clean NiAl(110) surface, ordered monolayer of the thiol C6H5F9S (R-SH → RS* + ½ H2, R = 1H,1H,2H,2H-perfluorohexyl) by optB88-vdW on rev-vdW-DF2 geometries (remark: this kind of calculation missed its lab check) → packing density with the lowest energy per molecule (out of 2.47, 2.89 and 3.46) 3.46 molecules/nm²